Task: estimate the r2SCAN result for Mn3PdAs (space group P-4m2).
Answer: volume 20 A^3/atom

Q: What does PBEsol give for MoLi3O3F3 (space group R3)?
A: The low-frequency dielectric constant is 10.

Q: What does PET-OMAD-S (machine-learned potential) give for TiTaCu2 (space group P-6m2)?
A: The volume is 14 A^3/atom.

Q: What does rVV10 give for TiHfSe2Te2 (space group Pm) (+1.5% (100) biaxial strain, out-of-plane dimension fixed)?
A: The theoretical band gap is 0.0 eV.

Task: estimate the r2SCAN result for Cd2Ni3W (space group P4/mmm).
Answer: crystallographic density Dx 11.50 g/cc, avg. NN distance rNN 2.648 Å, lattice constant a 2.772 Å and mean distance d_avg of the 12 nearest atoms from the Cd site 2.743 Å

Q: What does PBEsol give for ilmenite magnesium titanium trioxide?
A: The theoretical smallest direct gap is 3.652 eV.
In the lab, MgTiO3 (R-3) shows a band gap of 3.7 eV (298 K).

Task: estimate the r2SCAN result for GaInCu6 (space group P-6m2).
Answer: ρ(300 K) 6 μΩ-cm

Task: estimate the PBEsol result for MgAgCsTe2 (space group I-4m2) (using the CsAgCdTe2 cell parameters) (remark: without LO-TO splitting).
Answer: highest optical phonon frequency at Γ 250 cm⁻¹

Q: What does r2SCAN+SOC give for FeCa2O3 (space group Immm)?
A: The total magnetic moment per atom is 0.5 μ_B/atom.

Task: estimate the GW (G₀W₀@HSE06) result for Sr3CaSe4 (space group Cmmm).
Answer: theoretical band gap 3.7 eV

Q: What does r2SCAN give for Cs2PoI6 (space group I4/m) (+4.5% (001) biaxial strain, out-of-plane dimension fixed) (remark: without LO-TO splitting)?
A: The highest optical phonon frequency at Γ is 134 cm⁻¹.

Q: What does SCAN+rVV10 give for LaCoSn5 (space group P4/mmm)?
A: The volume is 24 A^3/atom.